Calculated properties

HSE06-D3(BJ)//r²SCAN+rVV10 with a CCSD(T) cluster correction gives the etch step (*Si)(*SiH)2Si• + CF4(g) → (*Si)(*SiH)2SiF + CF3(g) (the dangling bond taking F from CF4) on H-covered Si(110) with one adatom bound to each topmost Si (cell area 1.25 nm²) (remark: not checked against measurements) a ΔE_ads prior to reaction (< 0 when bound) of -0.12 eV, an energy of the separated products relative to the separated reactants of -0.21 eV, a reaction energy ΔE_r (free reactants to adsorbed products, desorption excluded) of -0.35 eV and an energy required to desorb the volatile reaction product of 0.14 eV.
ωB97M-V//r²SCAN+rVV10 predicts that the etch step (*O)2SiF2 + HF(g) → (*O)SiF3 + *OH (HF breaking the Si-O back bond) on amorphous SiO2 surface with 4.1 OH nm⁻² (initial Si site coordination: 2 F at 1.58/1.58 Å + 2 O at 1.59/1.61 Å, A_cell = 1.45 nm²) (remark: not checked against measurements; one patch of a glass that a learned potential made; one site of one small amorphous model; the surface is metastable, as it has a lower form) has a ΔE_ads before reaction (negative if bound) of -0.57 eV.
rev-vdW-DF2//r²SCAN+rVV10 gives the etch step (*Ge)GeH3 + H2O(g) → *GeH + GeH3(OH)(g) (H2O breaking the last Ge-Ge back bond) on H-covered Ge(111) with one adatom bound to each topmost Ge (cell area 1.25 nm²) (remark: not checked against measurements) a ΔE_ads prior to reaction (< 0 when bound) of -0.12 eV, an energy of the separated products relative to the separated reactants of 0.53 eV, a reaction energy ΔE_r (free reactants to adsorbed products, desorption excluded) of 0.32 eV and an energy required to desorb the volatile reaction product of 0.22 eV.
rev-vdW-DF2//r²SCAN+rVV10 gives the reaction N-H* + VOCl3 → N-VOCl2* + HCl (first ligand exchange) on β-Si3N4(0001) bearing 6.0 NH2 groups and 6.0 NH groups per nm² (1.50 nm² supercell) (remark: not checked against measurements) an adsorption energy of the reactant before it reacts (negative values mean binding) of -0.86 eV, an overall reaction energy, from separated reactants to separated products of -0.35 eV, an E(adsorbed products) − E(separated reactants), before desorption of -0.73 eV and an E_des (product) of 0.38 eV.